An N atom (in C4H12NOSi; bonded to 2 C and Si; accepting an H bond from O) of the adsorbed product of the step O-SiMe2(NMe2)* + N2O → O-SiMe(NMe2)(OMe)* + N2 (earlier: SiMe2(NMe2)2 binds at O-H and loses NMe2 as HNMe2) on (101) surface of α-cristobalite SiO2 with a single-silanol density of 4.9 nm⁻² (0.61 nm⁻² coverage) was studied in HSE06 ΔSCF on r2SCAN+rVV10 geometries (remark: not checked against measurements; the product may have lower forms), where its N 1s core-level shift with respect to N bound to 2 C and Si in gaseous bis(dimethylamino)dimethylsilane equals 1.03 eV.